| Crystal | Symmetry | Case | Theory | Result |
|---|---|---|---|---|
| Li3Cl2Br | Immm | - | DFT (PBEsol) | static ε_r 14.2 |
| Ni4MoV | C2/m | (100) slab, 8.4 Å thin film | DFT (PBE) | surface formation energy 2.27 J m⁻² |
| BaSrTi2O6 (BST50) | R3m | neutral vacant oxygen site (6-fold site), 30-atom supercell, referenced to the pure elements | DFT (PBE) | defect formation energy 5.19 eV |
| AgLiF4 | P2_1/c | (001) slab, 4.0 Å thin film | DFT (PBEsol) | surface formation energy 0.22 J m⁻² |
| AlGa4As5 | Imm2 | (100) slab, 4.0 Å thin film | DFT (PBEsol) | surface formation energy 0.59 J m⁻² |
| TaTiSi4 | C2 | molybdenum at the titanium position, 1/5 substitution | DFT (PBE) | electronic density of states near the Fermi level (within about 0.4 eV) 0.415 states/eV per atom |
| NbCo3 | P63/mmc | - | DFT (PBE) | volume 11.9 Å³ per atom |
| NiPd | P-3m1 | - | MACE-MPA-0 (machine-learned potential) | G_Hill 57.76 GPa; Hill-averaged Young's modulus 155.2 GPa; single-crystal elastic constant C11 258.0 GPa; single-crystal elastic constant C12 145.6 GPa; single-crystal elastic constant C13 106.0 GPa; single-crystal elastic constant C33 258.6 GPa |